Simulation summary

Si diffusion along the Σ11 (113)[1-10] symmetric tilt grain boundary in fcc Al by r2SCAN meta-GGA (remark: this method missed its lab check) → migration energy of the substitutional silicon–aluminum vacancy complex along [1-10] 0.39 eV, migration energy of the substitutional silicon–aluminum vacancy complex along [33-2] 0.76 eV, Em(Si_i) along [1-10], interstitial or interstitialcy 0.73 eV, Em(Si_i) along [33-2], interstitial or interstitialcy 0.94 eV